SrAg2MnS4 [I-42m]; r2SCAN; mean Ag Bader volume 20.2 Å³; mean Sr Bader volume 18.8 Å³; mean Mn Bader volume 11.7 Å³; mean S Bader volume 25.7 Å³
YMg2Al9 [R-3m]; r2SCAN; mean Y Bader volume 17.2 Å³; mean Mg Bader volume 7.3 Å³; mean Al Bader volume 21.3 Å³
Cs2AgAt5 [Fmmm]; r2SCAN+rVV10; mean Cs Bader volume 41.4 Å³; mean Ag Bader volume 29.2 Å³; mean At Bader volume 55.7 Å³
Sc2Ni3Ge4 [Cmce]; r2SCAN; mean Sc Bader volume 11.0 Å³; mean Ni Bader volume 13.3 Å³; mean Ge Bader volume 17.5 Å³
ErNiB4 [Pbam]; r2SCAN; mean Er Bader volume 12.6 Å³; mean Ni Bader volume 10.0 Å³; mean B Bader volume 8.5 Å³
BaSi [Cmcm]; r2SCAN; mean Ba Bader volume 30.8 Å³; mean Si Bader volume 32.5 Å³
WOI3 [P42/mnm]; r2SCAN+U+rVV10; mean W Bader volume 13.8 Å³; mean O Bader volume 13.6 Å³; mean I Bader volume 41.7 Å³
Pb4Te3I2 [C2/m]; r2SCAN+rVV10; mean Pb Bader volume 27.7 Å³; mean Te Bader volume 42.9 Å³; mean I Bader volume 49.1 Å³
Zr3Fe8In [R3m]; r2SCAN; mean Zr Bader volume 14.3 Å³; mean Fe Bader volume 14.5 Å³; mean In Bader volume 18.6 Å³
MgZnGa3 [P21/m]; r2SCAN; mean Mg Bader volume 7.4 Å³; mean Zn Bader volume 20.3 Å³; mean Ga Bader volume 20.5 Å³
C4H16Cl4CuN6 [C2/c]; r2SCAN+rVV10; mean Cu Bader volume 13.8 Å³; mean C Bader volume 6.5 Å³; mean N Bader volume 15.0 Å³; mean H Bader volume 4.2 Å³; mean Cl Bader volume 31.5 Å³
LaScMgIn [F-43m]; r2SCAN; mean La Bader volume 27.0 Å³; mean Sc Bader volume 16.6 Å³; mean Mg Bader volume 21.4 Å³; mean In Bader volume 41.5 Å³
Ba2AgZn4In3 [P-4m2]; r2SCAN; mean Ba Bader volume 27.9 Å³; mean Ag Bader volume 25.1 Å³; mean Zn Bader volume 21.2 Å³; mean In Bader volume 28.2 Å³
Li3HF2 [P3m1]; r2SCAN; mean Li Bader volume 3.2 Å³; mean H Bader volume 16.1 Å³; mean F Bader volume 17.0 Å³
Na2Eu2Ti3O10 [I4/mmm]; r2SCAN; mean Na Bader volume 9.2 Å³; mean Eu Bader volume 15.2 Å³; mean Ti Bader volume 6.7 Å³; mean O Bader volume 13.7 Å³
BaMnCl4 [I41/amd]; r2SCAN+U+rVV10; mean Ba Bader volume 26.2 Å³; mean Mn Bader volume 14.3 Å³; mean Cl Bader volume 35.8 Å³